Formula & Case & Theory & Remark & Bader atomic charge Q(N) of the reacting atom in the transition-state structure [e] & Bader atomic charge Q(H) of the reacting atom in the transition-state structure [e] & Bader atomic charge Q(Ga) of the reacting atom in the transition-state structure [e] & Bader atomic charge Q(Cl) of the reacting atom in the transition-state structure [e] \\
\hline
otherwise clean GaN(10-10) & reaction GaCl3(g) + NH2* → NH(GaCl2)* + HCl(g) (exchange with a surface group; the two bonds swap partners) at a surface Ga atom, a neighbouring N bears H, 1.32 nm² cell & r2SCAN+rVV10 & the saddle covers only part of the step & -1.35 & 0.49 & 1.66 & -0.78 \\